First-principles data

According to r2SCAN, the (0 0 1) surface plane of NiCu3 intermetallic (space group Cmmm) (terminated by a half layer of NiCu, with 2 Cu beneath) has a tensile surface stress averaged over directions of 1.8 N/m.

At the r2SCAN+rVV10 level, the (100) surface of Cs4PbO4 (space group P21/c) (ending in CsO over Cs) shows a tensile surface stress averaged over directions of 0.4 N/m.

At the r2SCAN+rVV10 level, the (1 0 1) surface plane of lanthanum telluride La2Te (space group I4/mmm) (terminated by a half layer of La, with La and Te beneath) shows a tensile surface stress averaged over directions of 1.0 N/m.

According to r2SCAN, the (110) surface of Mn3Si (space group Fm-3m) (ending in Mn3Si over Mn3Si) has a tensile surface stress averaged over directions of -1.1 N/m.

According to r2SCAN, the (1 0 1) surface plane of MnCu3 intermetallic (space group I4/mmm) (terminated by a half layer of Cu, with Cu and Mn beneath) has a tensile surface stress averaged over directions of 0.7 N/m.

According to r2SCAN, the (10-11) surface plane of Ti3Ru4Zn intermetallic (space group R-3m) (terminated by a half layer of Zn, with Ru beneath) has a tensile surface stress averaged over directions of 2.2 N/m.

According to r2SCAN, the (1 0 0) surface plane of barium palladium silicide BaPdSi (space group P213) (Si-terminated, with Ba beneath) has a tensile surface stress averaged over directions of 0.6 N/m.

According to r2SCAN, the (100) surface of ZrSnTe (space group P4/nmm) (ending in half a plane of ZrSnTe over ZrSnTe) has a tensile surface stress averaged over directions of 1.2 N/m.

At the r2SCAN level, high-temperature Ru2Ge3(0 0 1) surface (terminated by a half layer of RuGe2, with Ru beneath) shows a tensile surface stress averaged over directions of 0.5 N/m.

At the r2SCAN+U level, the (1 0 -1) surface plane of gallium vanadium oxide Ga2V2O7 (space group C2/c) (terminated by 2 O, with V (out of GaV), Ga (out of GaV) and O beneath) shows a tensile surface stress averaged over directions of 0.3 N/m.

According to r2SCAN, AgB2S4O16(1 0 0) surface (space group P-1) (O-terminated, with SO2 beneath) has a tensile surface stress averaged over directions of 0.1 N/m.

At the r2SCAN level, the (110) surface of ZrTa2C (space group Cmmm) (ending in half a plane of Zr over Ta) shows a tensile surface stress averaged over directions of 1.4 N/m.